At the r2SCAN on HSE06 geometries level, C on N's site in wurtzite AlN (P63mc) (charge +2, spin 1/2, about Cs symmetry, nucleus: Al with 3 N at 1.84 to 1.89 Å and 1 C at 2.30 Å, 2.3 Å from the atom with the most spin, mean of 2 alike) (remark: this charge is never the stable one; the ground state is unsure; the isotropic part lacks core polarization) shows a ²⁷Al Fermi contact coupling A$_{iso}$ of 28.1 MHz and a b(²⁷Al) = (A$_∥$ − A$_{iso}$)/2 of 7.86 MHz. At the DFT-HSE06 level, La on Al's site in alpha-Al2O3 (R-3c) (charge +2, spin 1, about C1 symmetry, nucleus: Al with 6 O at 1.78 to 2.07 Å, 2.0 Å from the atom with the most spin, mean of 2 alike) (remark: the isotropic part lacks core polarization) shows a ²⁷Al Fermi contact coupling A$_{iso}$ of -6.52 MHz and a b(²⁷Al) = (A$_∥$ − A$_{iso}$)/2 of -0.30 MHz.